half-Heusler ZrPdGe (space group F-43m, cubic)
functional: PET-OMAD-S (machine-learned potential)
Hill shear modulus: 44.91 GPa
polycrystalline Young's modulus (Hill): 120.7 GPa
second-order elastic constant C11: 169.7 GPa
second-order elastic constant C12: 108.5 GPa
second-order elastic constant C44: 58.11 GPa
isotropic Poisson ratio (VRH): 0.344

SnHfO3 (space group R3m)
functional: RPA@r²SCAN
E_f: -2.70 eV per atom

Ga1 La1 Si1 (space group P-6m2, hexagonal)
functional: DFT-LDA
density of electronic states g(E) within roughly 0.2 eV on either side of the Fermi level: 0.250 states/eV per atom
avg. Fermi velocity vF: 4.177 10⁵ m/s

Ag1 F6 Ga1 Sn1 (space group P3, trigonal), -1.5% equibiaxial strain in (0001)
functional: r²SCAN
volume: 13.5 A^3/atom

Cr1 Fe1 Ti2 (space group Fm-3m, cubic)
functional: r²SCAN
remark: doubtful
calculated energy band gap: 0.00 eV

Ag1 Cs1 Mg1 Te2 (space group I-4m2, tetragonal), [100] axis strained uniaxially by -1.5%
functional: GGA-PBEsol
volume: 31.9 A^3/atom

Ag4 P2 Sr1 (space group R-3m, rhombohedral)
functional: r²SCAN
crystal density: 6.939 g cm⁻³
average nearest-neighbor distance ⟨dNN⟩: 2.693 Å
lattice parameter a: 4.474 Å
lattice parameter c: 24.07 Å
mean first-shell distance ⟨R⟩ for the Ag site: 2.820 Å

Ag1 Pt1 Sr6 (space group Amm2, orthorhombic)
functional: r²SCAN+D3(BJ)
E_f: -0.32 eV per atom

Hf1 O10 V2 W1 (space group P4, tetragonal)
functional: r²SCAN0
calculated direct band gap: 3.696 eV

Li5 P1 S1 (space group P4/mmm, tetragonal)
functional: SevenNet-l3i5 (machine-learned potential)
frequency of the lowest Γ-point optical mode (negative values denote imaginary frequencies): 177.9 cm-1

delafossite YCuO2 (space group R-3m, rhombohedral), applied [11-20]–[1-100] shear of +3%
functional: DFT-LDA
calculated energy band gap: 2.61 eV
measured: unstrained YCuO2 (phase not stated): optical gap 3.5 eV

Ni1 Pt1 W1 (space group P4/nmm, tetragonal)
functional: HSE
magnetic moment: 0.36 μB/atom